Simulation summary

[PBEsol ΔSCF on r²SCAN+rVV10 geometries] HfO2(-111) (monoclinic, hydroxylated, 2.3 terminal OH nm⁻² + 2.3 bridging OH nm⁻²), O atom (bonded to H and C, and to Hf of the surface; donating an H bond to O) of intact adsorbed tBuOH, adsorbate coverage of 0.76 per nm² (remark: its lab check passed, but had no case like this): BE(O 1s) relative to E_vac of the surface prior to adsorption (single-line experimental calibration) = 537.48 eV, O 1s core-level shift with respect to the substrate line = 2.13 eV
[r²SCAN ΔSCF on r²SCAN+rVV10 geometries] α-cristobalite SiO2(101) with 4.9 single silanols per nm², surface O atom (bonded to Si, and to Al of the adsorbate; 0.3 Å below the adsorbate-free surface's top heavy atom) beside the adsorbed product of the step O-AlEt2* + O3 → O-AlEt(OOOEt)* (earlier: AlEt3 monomer binds at O-H and loses Et as C2H6), coverage 0.61 per nm² (remark: its lab check passed, but had no case like this; the product may have lower forms): BE(O 1s) relative to E_vac of the surface prior to adsorption (single-line experimental calibration) = 536.71 eV, O 1s core-level shift with respect to the substrate line = -1.26 eV, ΔBE_initial(O 1s) vs. substrate peak = -1.12 eV, screening component of the substrate-referenced oxygen 1s binding-energy shift = -0.14 eV